Calculated properties

[transition-state theory on r²SCAN+rVV10] Si(100)-(2×1) with one Si–OH and one Si–H per dimer and all Si–OH sites along the same edge of the row, reaction Ru(tmm)(CO)3 → Ru(tmm)(CO)2* + CO (Ru(tmm)(CO)3 = tricarbonyl(trimethylenemethane)ruthenium) at a full inhibitor layer of (dimethylamino)trimethylsilane (bound by SiMe3(NMe2) + H* → SiC3H9* + C2H7N; 3.4 per nm²), less one molecule per cell,, 1.18 nm² supercell, gas pressure 10 Pa (remark: not checked against measurements; from a constrained structure, not a true saddle; with estimated vibrations): Arrhenius activation energy referenced to the adsorbed state at 250 °C = 1.99 eV, log10 of the prefactor of the reaction from the adsorbed state in s⁻¹ at 250 °C = 13.3, log10 of the rate constant from the adsorbed state in s⁻¹ at 250 °C = -5.9, log10(k_rev/s⁻¹) at 250 °C = 11.7, log10 of the probability of reaction per gas-surface collision at 250 °C = -17.3
[transition-state theory on r²SCAN+rVV10] bare TiN(100), reaction MoO2Cl2 → MoO2Cl* + Cl* at a full inhibitor layer of p-toluidine (bound by toluidine → C7H8N* + ½ H2; 5.6 per nm²), 1.78 nm² cell, gas at 10 Pa (remark: not checked against measurements; from a constrained structure, not a true saddle; the inhibitors move aside, over an unknown barrier; with estimated vibrations): Arrhenius activation energy referenced to the adsorbed state at 400 °C = 3.98 eV, log10 of the prefactor of the reaction from the adsorbed state in s⁻¹ at 400 °C = 10.5, log10 of the rate constant from the adsorbed state in s⁻¹ at 400 °C = -19.2, log10 of the probability of reaction per gas-surface collision at 400 °C = -32.8
[transition-state theory on HSE06-D3(BJ)//r²SCAN+rVV10] non-crystalline SiO2 with 4.1 surface OH groups per square nanometer, reaction Mo(CO)6 → Mo(CO)5* + CO at a full inhibitor layer of (dimethylamino)dimethyl(octyl)silane (bound by SiMe2(nOct)(NMe2) + H* → SiC10H23* + C2H7N; 2.8 per nm²), 1.45 nm² supercell, gas pressure 10 Pa (remark: not checked against measurements; a higher saddle may lie on the way; an unconfirmed saddle; one patch of a glass that a learned potential made; the slab has a lower form; with estimated vibrations): Arrhenius activation energy referenced to the adsorbed state at 250 °C = 3.01 eV, log10 of the rate constant from the adsorbed state in s⁻¹ at 250 °C = -16.9, log10(k_rev/s⁻¹) at 250 °C = 10.9, log10 of the probability of reaction per gas-surface collision at 250 °C = -26.8
[transition-state theory on r²SCAN+rVV10] bare Mo(110), reaction [C7H15F3NSi]* + MoCl5 → Cl* + [C7H15F3NSi]MoCl4* at a full inhibitor layer of (dimethylamino)dimethyl(3,3,3-trifluoropropyl)silane (bound by SiMe2(C2H4CF3)(NMe2) → SiC7H15NF3* + ½ H2; 2.0 per nm²), 1.54 nm² cell, gas at 10 Pa (remark: not checked against measurements; from a constrained structure, not a true saddle; the adsorbed precursor is ionized, so this holds only at about one per cell; the top may be a constrained point on the way into the layer; with estimated vibrations): Arrhenius activation energy referenced to the adsorbed state at 400 °C = 0.64 eV, log10 of the prefactor of the reaction from the adsorbed state in s⁻¹ at 400 °C = 12.2, log10 of the rate constant from the adsorbed state in s⁻¹ at 400 °C = 7.4
[transition-state theory on rev-vdW-DF2//r²SCAN+rVV10] amorphous WO3 with 4.1 OH per nm² (a model of tungsten's native oxide), reaction O-H* + Mo(cht)(CO)3 → O-Mo(CO)3(cht·H)* (Mo(cht)(CO)3 = tricarbonyl(cycloheptatriene)molybdenum), 1.46 nm² cell, gas at 10 Pa (remark: this method missed its lab check on sticking probabilities; a lower path may exist; one patch of a glass that a learned potential made): Arrhenius activation energy referenced to the adsorbed state at 250 °C = 0.85 eV, log10 of the rate constant from the adsorbed state in s⁻¹ at 250 °C = 4.4, log10(k_rev/s⁻¹) at 250 °C = 4.0, log10 of forward reaction events per site per second at 250 °C, disregarding the reverse reaction = -3.0
[transition-state theory on r²SCAN+rVV10] amorphous InGaZnO4 with 6.9 OH per nm², reaction Mo(PhEt)2 → Mo(PhEt)* + PhEt (Mo(PhEt)2 = bis(ethylbenzene)molybdenum), 1.16 nm² cell, gas at 10 Pa (remark: this method missed its lab check on sticking probabilities; a lower path may exist; an electron probably moves on adsorption; crowded by its periodic images; one patch of a glass that a learned potential made; the slab has a lower form): Arrhenius activation energy referenced to the adsorbed state at 250 °C = 1.48 eV, log10 of the prefactor of the reaction from the adsorbed state in s⁻¹ at 250 °C = 13.2, log10 of the rate constant from the adsorbed state in s⁻¹ at 250 °C = -1.1
[transition-state theory on r²SCAN+rVV10] clean cobalt (0001) surface, reaction Ru(acac)3 → Ru(acac)2* + acac* (Ru(acac)3 = tris(acetylacetonato)ruthenium), 1.47 nm² supercell, gas pressure 10 Pa (remark: this method missed its lab check on sticking probabilities; crowded by its periodic images; from a constrained structure, not a true saddle; the adsorbed molecule has a nearly broken bond; with estimated vibrations): Arrhenius activation energy referenced to the adsorbed state at 250 °C = 0.28 eV, log10 of the prefactor of the reaction from the adsorbed state in s⁻¹ at 250 °C = 11.6, log10 of the rate constant from the adsorbed state in s⁻¹ at 250 °C = 9.0, log10 of forward reaction events per site per second at 250 °C, disregarding the reverse reaction = 4.1
[transition-state theory on HSE06-D3(BJ)//r²SCAN+rVV10] non-crystalline HfO2 with 6.7 surface OH groups per square nanometer, reaction O-H* + HfCp(NMe2)3 → O-Hf(C5H5)(NMe2)2* + HNMe2 (HfCp(NMe2)3 = (cyclopentadienyl)tris(dimethylamido)hafnium) at a full inhibitor layer of 1,2,4-triazole (bound by triazole + OH* → C2H2N3* + H2O; 4.2 per nm²), less one molecule per cell,, 1.19 nm² supercell, gas pressure 10 Pa (remark: not checked against measurements; a surface atom is drawn up, over an unknown barrier; from a constrained structure, not a true saddle; one patch of a glass that a learned potential made; the top may be a constrained point on the way into the layer; with estimated vibrations): Arrhenius activation energy referenced to the adsorbed state at 250 °C = 1.37 eV, log10 of the rate constant from the adsorbed state in s⁻¹ at 250 °C = -4.0, log10(k_rev/s⁻¹) at 250 °C = 2.4, log10 of the probability of reaction per gas-surface collision at 250 °C = -13.3
[transition-state theory on rev-vdW-DF2//r²SCAN+rVV10] disordered RuO2 layer on Ru(0001), with 3.8 OH per nm² (a model of ruthenium's native oxide), reaction C4H9S* + H2 → BuSH + H* at a full inhibitor layer of butanethiol (bound by BuSH + OH* → C4H9S* + H2O; 3.8 per nm²), 1.57 nm² supercell, gas pressure 10 Pa (remark: r2SCAN+rVV10 missed its lab check on layers' densities and losses; a structure isn't fully relaxed; its electronic state is in doubt; one patch of a glass that a learned potential made): Arrhenius activation energy referenced to the adsorbed state at 250 °C = 1.05 eV, log10 of the rate constant from the adsorbed state in s⁻¹ at 250 °C = 3.2, log10 of the probability of reaction per gas-surface collision at 250 °C = -13.5
[transition-state theory on rev-vdW-DF2//r²SCAN+rVV10] (0001) surface of wurtzite CoO bearing 5.7 bridging OH groups per square nanometre, representing cobalt native oxide, reaction C4H12NOSi* + H2 → C4H13NOSi + H* at a full inhibitor layer of bis(dimethylamino)dimethylsilane (bound by SiMe2(NMe2)2 + H* → SiC4H12N* + C2H7N; 2.8 per nm²), 1.40 nm² supercell, gas pressure 10 Pa (remark: r2SCAN+rVV10 missed its lab check on layers' densities and losses; this method nearly closes the oxide's gap): Arrhenius activation energy referenced to the adsorbed state at 250 °C = 0.57 eV, log10 of the rate constant from the adsorbed state in s⁻¹ at 250 °C = 4.0, log10(k_rev/s⁻¹) at 250 °C = 12.4, log10 of the probability of reaction per gas-surface collision at 250 °C = -7.9
[transition-state theory on optB88-vdW//r²SCAN+rVV10] distorted bare cubic TaN(100) surface, reaction MoO2Br2 → MoO2Br* + Br*, 1.54 nm² supercell, gas pressure 10 Pa (remark: r2SCAN+rVV10 missed its lab check on sticking probabilities; a structure isn't fully relaxed; its electronic state is in doubt; other bonds change too; the ideal slab's distortion is peculiar to this cell): Arrhenius activation energy referenced to the adsorbed state at 250 °C = 0.38 eV, log10 of the rate constant from the adsorbed state in s⁻¹ at 250 °C = 9.1, log10(k_rev/s⁻¹) at 250 °C = 11.3, log10 of forward reaction events per site per second at 250 °C, disregarding the reverse reaction = 4.1
[transition-state theory on HSE06-D3(BJ)//r²SCAN+rVV10] amorphous MoO3 with 4.1 OH per nm² (a model of molybdenum's native oxide), reaction C2H5O* + H2 → EtOH + H* at a full inhibitor layer of ethanol (bound by EtOH + OH* → C2H5O* + H2O; 3.4 per nm²), 1.46 nm² cell, gas at 10 Pa (remark: r2SCAN+rVV10 missed its lab check on layers' densities and losses; one patch of a glass that a learned potential made): Arrhenius activation energy referenced to the adsorbed state at 250 °C = 1.65 eV, log10 of the rate constant from the adsorbed state in s⁻¹ at 250 °C = -4.9, log10(k_rev/s⁻¹) at 250 °C = 12.6, log10 of the probability of reaction per gas-surface collision at 250 °C = -18.3